When a neutral Nb vacancy defect (Vac_Nb) in Nb₃C₂ (R3̄c) (40-atom host supercell) is calculated with DFT-r2SCAN, the mean outward relaxation of the nearest neighbours around the defect is -0.006 Å and the largest host-atom relaxation distance is 0.081 Å.
We ran DFT-r2SCAN on a neutral Al-on-Co antisite (6-fold site) in Co2Al5 (P63/mmc) (28-atom cell) and found that its mean outward relaxation of the nearest neighbours around the defect is 0.111 Å and its largest host-atom relaxation distance is 0.116 Å.
We ran DFT-r2SCAN on a neutral Nb vacancy defect (Vac_Nb) (site 3 of 5) in TaNb₁₄Rh (P4/mmm) (32-atom host supercell) and found that its mean outward relaxation of the nearest neighbours around the defect is -0.113 Å and its largest host-atom relaxation distance is 0.116 Å.
We ran DFT-r2SCAN on a neutral S vacancy defect (Vac_S) (site 3 of 3) in Zn₆S₅Te (C2) (36-atom host supercell) and found that its mean outward relaxation of the nearest neighbours around the defect is -0.011 Å and its largest host-atom relaxation distance is 0.605 Å.
When a neutral La vacancy (site 1 of 2) in MgLa2Y (I-4m2) (36-atom cell) is calculated with DFT-r2SCAN, the mean outward relaxation of the nearest neighbours around the defect is -0.063 Å and the largest host-atom relaxation distance is 0.278 Å.
We ran DFT-r2SCAN on a neutral Si vacancy defect (Vac_Si) (site 3 of 3) in Sr₂Pt₃GaSi₄ (P4̄m2) (30-atom host supercell) and found that its mean outward relaxation of the nearest neighbours around the defect is -0.072 Å and its largest host-atom relaxation distance is 0.454 Å.
We ran r2SCAN+D3(BJ) on a neutral Ta-on-Nb antisite (site 1 of 2) in TaNb2MoS8 (Cm) (24-atom cell) and found that its mean outward relaxation of the nearest neighbours around the defect is -0.007 Å and its largest host-atom relaxation distance is 0.059 Å.
When a neutral Zn vacancy defect (Vac_Zn) (site 1 of 2) in MgHgZn₂Te₄ (P3m1) (32-atom host supercell) is calculated with DFT-r2SCAN, the mean outward relaxation of the nearest neighbours around the defect is -0.104 Å and the largest host-atom relaxation distance is 0.343 Å.
When a neutral F vacancy defect (Vac_F) in Ba₃CaF₈ (I4/mmm) (24-atom host supercell) is calculated with DFT-r2SCAN, the mean outward relaxation of the nearest neighbours around the defect is -0.009 Å and the largest host-atom relaxation distance is 0.110 Å.
We ran DFT-r2SCAN on a neutral Cr vacancy defect (Vac_Cr) in WCr₂PtN (P4/mmm) (40-atom host supercell) and found that its mean outward relaxation of the nearest neighbours around the defect is -0.027 Å and its largest host-atom relaxation distance is 0.153 Å.
When a neutral Nb vacancy defect (Vac_Nb) (next to 10 Nb and 4 Ti) in TiNb₂Mo₃ (Cmm2) (24-atom host supercell) is calculated with DFT-r2SCAN, the mean outward relaxation of the nearest neighbours around the defect is -0.026 Å and the largest host-atom relaxation distance is 0.236 Å.
When a neutral Te vacancy defect (Vac_Te) (site 1 of 2) in La₅AgTe₈ (I4̄) (28-atom host supercell) is calculated with DFT-r2SCAN, the mean outward relaxation of the nearest neighbours around the defect is 0.124 Å and the largest host-atom relaxation distance is 2.142 Å.